First-principles data

Q: What does PBEsol give for TiPdSn (P6_3/mmc)?
A: The phonon-limited basal-plane resistivity at room temperature is 82.17 uOhm cm, the ρph(300 K) along c is 16.45 uOhm cm, the EPC constant λ is 0.503 and the mean free path of electrons at room temperature is 2.968 nm.

Q: What does r2SCAN give for NbCoSi (P-62m) (remark: doubtful)?
A: The phonon-limited basal-plane resistivity at room temperature is 253.7 uOhm cm, the ρph(300 K) along c is 94.40 uOhm cm, the EPC constant λ is 0.411 and the mean free path of electrons at room temperature is 1.908 nm.

Q: What does r2SCAN give for Hf4SnPN2 (P-6m2)?
A: The phonon-limited basal-plane resistivity at room temperature is 16.30 uOhm cm, the ρph(300 K) along c is 50.28 uOhm cm, the EPC constant λ is 0.382 and the mean free path of electrons at room temperature is 8.232 nm.

Task: estimate the r2SCAN result for ordered Hf0.5Zr1.5Pd (P4mm).
Answer: phonon-limited basal-plane resistivity at room temperature 19.80 uOhm cm, ρph(300 K) along c 27.31 uOhm cm, EPC constant λ 0.412 and mean free path of electrons at room temperature 7.327 nm

Task: estimate the r2SCAN result for Lu2NS (R3m).
Answer: phonon-limited basal-plane resistivity at room temperature 33.04 uOhm cm, ρph(300 K) along c 138.5 uOhm cm, EPC constant λ 0.494 and mean free path of electrons at room temperature 4.144 nm

Task: estimate the PBEsol result for strontium disilicide (P6_3/mmc).
Answer: phonon-limited basal-plane resistivity at room temperature 23.61 uOhm cm, ρph(300 K) along c 50.98 uOhm cm, EPC constant λ 0.579 and mean free path of electrons at room temperature 5.863 nm

Task: estimate the r2SCAN result for RuCoNiAl3 (P4mm).
Answer: phonon-limited basal-plane resistivity at room temperature 8.732 uOhm cm, ρph(300 K) along c 9.547 uOhm cm, EPC constant λ 0.147 and mean free path of electrons at room temperature 23.86 nm

Q: What does r2SCAN give for Zr2CSn (R-3m) (same cell size and shape as Ti2CSn)?
A: The phonon-limited basal-plane resistivity at room temperature is 11.29 uOhm cm, the ρph(300 K) along c is 18.59 uOhm cm, the EPC constant λ is 0.325 and the mean free path of electrons at room temperature is 11.71 nm.